At the r2SCAN+rVV10 level, the band of the C-H stretch of CH3 bonded to N (one mode per cell) at the reacting site after the step B-O-H* + Hf(NMe2)4 → B-O-Hf(NMe2)3* + HNMe2 (earlier: BCl3 binds at O-H and loses Cl as HCl, then H2O replaces the grafted group's Cl with OH, releasing HCl (twice)) on (101) surface of α-cristobalite SiO2 with 4.9 Q³ silanols/nm² (1.6 nm² cell) (remark: such values missed their lab check in r2SCAN+rVV10; the product may have lower forms) shows a wave number (harmonic) of 3012 cm^-1, an anharmonic wavenumber ν̃_anh (Morse approximation) of 2885 cm^-1 and a harmonic wavenumber after deuteration (H → D) of 2226 cm^-1.

At the rev-vdW-DF2 level, the band of the O-H stretch of weakly hydrogen-bonded OH bonded to three La (one mode per cell) at the reacting site after the step O-H* + O-HfCl3* → (O)2HfCl2* + HCl (earlier: HfCl4 binds at O-H and loses Cl as HCl) on hexagonal La2O3(0001) hydroxylated to 10.0 OH groups per nm² (1.2 nm² cell) (remark: such values missed their lab check in r2SCAN+rVV10; one of several forms of this termination; the product may have lower forms) shows a wave number (harmonic) of 3636 cm^-1.

At the rev-vdW-DF2 level, the band of the antisymmetric W-F stretch of F bonded to Mo and W (2 modes per cell) at the reacting site before the step WF5* → WF4* + F* (earlier: WF6 dissociates at its bond to F) on clean Mo(110) surface (1.1 nm² cell) (remark: such values missed their lab check in r2SCAN+rVV10) shows a harmonic vibrational frequency (intensity-weighted average) of 488 cm^-1.

According to rev-vdW-DF2, the band of the C-C stretch of CH bonded to two C and Pt (mixed with the bend of CH bonded to two C and Pt; the higher in wavenumber of 2 such; one mode per cell) at the reacting site after the step Pt(MeCp)Me3 → C9H15Pt* + H* (Pt(MeCp)Me3 dissociates at a C-H bond of the ring's methyl) on Ir(111) surface with a (2×2) overlayer of O in fcc hollows at 0.25 ML coverage (1.0 nm² cell) (remark: such values missed their lab check in r2SCAN+rVV10; the product may have lower forms) has a wave number (harmonic) of 1458 cm^-1.

According to r2SCAN, a hydrogen–phosphorus defect pair (H_i–P_In) in InP (charge +1, C3v symmetry, local vibrational mode: the 3rd highest of 9 found about its light atoms, 2-fold degenerate) (remark: further local modes may be missing) has a wave number within the harmonic approximation of 380 cm^-1 and a harmonic wavenumber for a supercell of 64 lattice sites with single-k-point sampling of 382 cm^-1.

According to r2SCAN+rVV10, the band of the Ge-B stretch of BH2 bonded to two Ge (the lower in wavenumber of 2 such; one mode per cell) at the reacting site after the step BH3(g) + H* → BH2* + H2(g) (at a surface Ge atom next to Ge) on H:Si(001)-2×1 (2.4 nm² cell) (remark: the product may have lower forms) has a wave number (harmonic) of 351 cm^-1 and a harmonic wavenumber after deuteration (H → D) of 327 cm^-1.

According to RPBE at r2SCAN's lattice, Al on Si's site next to a vacancy of O in Si2N2O (Cmc21) (charge -1, C1 symmetry, local vibrational mode: the highest of 2, mostly of atoms other than the defect's Al, in a phonon gap) (remark: its lab check passed, but had no case like this) has a wave number within the harmonic approximation of 852 cm^-1.

At the r2SCAN+rVV10 level, a gain peak (mostly the umbrella of CH3 bonded to Ga) in the infrared difference spectrum (after less before, reacting groups only, field normal to the surface, 20 cm-1 line width) of the step AlMe2* → AlMe* + Me* (earlier: AlMe3 monomer dissociates at its bond to Me) on bare amorphous InGaZnO4 (1.2 nm² cell) (remark: such values missed their lab check in r2SCAN+rVV10; one small patch, and a learned potential made the glass; the product may have lower forms) shows a wave number (harmonic) of 1225 cm^-1.